We ran r²SCAN+rVV10 on αII-VO(PO₄) and found that its avg. on-site spring constant k of V is 632 N/m, its avg. on-site spring constant k of P is 928 N/m and its avg. on-site spring constant k of O is 346 N/m.
When AgZn₃(CO₃)₄ (space group No. 5) is calculated with DFT-r2SCAN, the avg. on-site spring constant k of Ag is 105 N/m, the avg. on-site spring constant k of Zn is 125 N/m, the avg. on-site spring constant k of C is 858 N/m and the avg. on-site spring constant k of O is 392 N/m.
When KPuO₂(CO₃) (space group No. 194) is calculated with DFT-r2SCAN, the avg. on-site spring constant k of K is 30 N/m, the avg. on-site spring constant k of Pu is 651 N/m, the avg. on-site spring constant k of C is 921 N/m and the avg. on-site spring constant k of O is 329 N/m.
When K3Cu2O4 (space group Cmcm) is calculated with DFT-r2SCAN, the avg. on-site spring constant k of K is 50 N/m, the avg. on-site spring constant k of Cu is 324 N/m and the avg. on-site spring constant k of O is 171 N/m.
We ran DFT-r2SCAN on Ba₄Ga₆O₁₂S (space group No. 217) and found that its avg. on-site spring constant k of Ba is 91 N/m, its avg. on-site spring constant k of Ga is 390 N/m, its avg. on-site spring constant k of O is 234 N/m and its avg. on-site spring constant k of S is 57 N/m.
When ScCrS3 (space group R-3) is calculated with DFT-r2SCAN, the avg. on-site spring constant k of Sc is 133 N/m, the avg. on-site spring constant k of Cr is 175 N/m and the avg. on-site spring constant k of S is 131 N/m.
When Cu2CdSiTe2Se2 (space group Fmm2) is calculated with r²SCAN+rVV10, the avg. on-site spring constant k of Cu is 66 N/m, the avg. on-site spring constant k of Cd is 78 N/m, the avg. on-site spring constant k of Si is 195 N/m, the avg. on-site spring constant k of Te is 143 N/m and the avg. on-site spring constant k of Se is 131 N/m.
We ran DFT-r2SCAN on YSc₃O₆ (space group No. 206) and found that its avg. on-site spring constant k of Y is 272 N/m, its avg. on-site spring constant k of Sc is 249 N/m and its avg. on-site spring constant k of O is 184 N/m.
When CsMgPO₄ (space group No. 14) is calculated with DFT-r2SCAN, the avg. on-site spring constant k of Cs is 29 N/m, the avg. on-site spring constant k of Mg is 235 N/m, the avg. on-site spring constant k of P is 1040 N/m and the avg. on-site spring constant k of O is 347 N/m.
When BiInSe2 (space group R3m) is calculated with r²SCAN+rVV10, the avg. on-site spring constant k of Bi is 76 N/m, the avg. on-site spring constant k of In is 26 N/m and the avg. on-site spring constant k of Se is 60 N/m.
We ran DFT-r2SCAN on spinel MnSc₂S₄ and found that its avg. on-site spring constant k of Mn is 102 N/m, its avg. on-site spring constant k of Sc is 136 N/m and its avg. on-site spring constant k of S is 120 N/m.
We ran DFT-r2SCAN on CuAl₅Se₈ (space group No. 216) and found that its avg. on-site spring constant k of Cu is 70 N/m, its avg. on-site spring constant k of Al is 125 N/m and its avg. on-site spring constant k of Se is 138 N/m.
When Be2GeSiAs4 (space group I-4) is calculated with DFT-r2SCAN, the avg. on-site spring constant k of Be is 131 N/m, the avg. on-site spring constant k of Ge is 206 N/m, the avg. on-site spring constant k of Si is 223 N/m and the avg. on-site spring constant k of As is 191 N/m.
We ran r²SCAN+rVV10 on HgCdTe₂ (space group No. 62) and found that its avg. on-site spring constant k of Hg is 69 N/m, its avg. on-site spring constant k of Cd is 74 N/m and its avg. on-site spring constant k of Te is 94 N/m.
We ran DFT-r2SCAN on Li₂MgSiO₄ (space group No. 14) and found that its avg. on-site spring constant k of Li is 78 N/m, its avg. on-site spring constant k of Mg is 229 N/m, its avg. on-site spring constant k of Si is 744 N/m and its avg. on-site spring constant k of O is 294 N/m.
When TiFeIrGa (space group No. 216) is calculated with DFT-r2SCAN, the avg. on-site spring constant k of Ti is 209 N/m, the avg. on-site spring constant k of Fe is 162 N/m, the avg. on-site spring constant k of Ir is 255 N/m and the avg. on-site spring constant k of Ga is 168 N/m.
We ran r²SCAN+U on La₂AlVO₆ (space group No. 14) and found that its avg. on-site spring constant k of La is 180 N/m, its avg. on-site spring constant k of Al is 300 N/m, its avg. on-site spring constant k of V is 354 N/m and its avg. on-site spring constant k of O is 190 N/m.
When Li₃Zn₂SbO₆ (space group No. 12) is calculated with DFT-r2SCAN, the avg. on-site spring constant k of Li is 43 N/m, the avg. on-site spring constant k of Zn is 153 N/m, the avg. on-site spring constant k of Sb is 619 N/m and the avg. on-site spring constant k of O is 188 N/m.
We ran DFT-r2SCAN on MgZn2-type KAu₂ and found that its avg. on-site spring constant k of K is 44 N/m and its avg. on-site spring constant k of Au is 72 N/m.
When LiOH (space group P4/nmm) is calculated with r²SCAN+rVV10, the avg. on-site spring constant k of Li is 96 N/m, the avg. on-site spring constant k of O is 365 N/m and the avg. on-site spring constant k of H is 286 N/m.
We ran DFT-r2SCAN on K₂PtH₄ (space group No. 136) and found that its avg. on-site spring constant k of K is 32 N/m, its avg. on-site spring constant k of Pt is 354 N/m and its avg. on-site spring constant k of H is 92 N/m.
We ran DFT-r2SCAN on NiGe3P4 (space group I-42m) and found that its avg. on-site spring constant k of Ni is 190 N/m, its avg. on-site spring constant k of Ge is 194 N/m and its avg. on-site spring constant k of P is 204 N/m.
When příbramite (CuSbSe₂) is calculated with r²SCAN+rVV10, the avg. on-site spring constant k of Cu is 68 N/m, the avg. on-site spring constant k of Sb is 99 N/m and the avg. on-site spring constant k of Se is 113 N/m.
We ran DFT-r2SCAN on La₃SbN₂ (space group No. 59) and found that its avg. on-site spring constant k of La is 134 N/m, its avg. on-site spring constant k of Sb is 64 N/m and its avg. on-site spring constant k of N is 114 N/m.